First-principles data

dissociation of adsorbed Ni(CH2CHCH) into adsorbed Ni and adsorbed CH2CHCH on the Al-terminated Ni2Al3(10-11) surface | rev-vdW-DF2 | Ni-C distance in the transition state (breaking bond) 2.54 Å | magnitude of the transition state's imaginary frequency (rigid slab) 125 cm-1 | net Bader charge on the adsorbate in the transition state -2.98 e | zero-point correction to the forward barrier -0.02 eV
the reaction NiCp(NO)* → Ni(NO)* + (Cp)* on Al/Ni-terminated NiAl(110) precovered with 2.1 CH3CH(CH2)CH3 per nm², 0.94 nm² cell | rev-vdW-DF2 (remark: a lower path may have been missed; DFT didn't follow the whole path) | Ni-C distance in the transition state (breaking bond) 2.80 Å | magnitude of the transition state's imaginary frequency (rigid slab) 61 cm-1 | net Bader charge on the adsorbate in the transition state -1.81 e | zero-point correction to the forward barrier -0.10 eV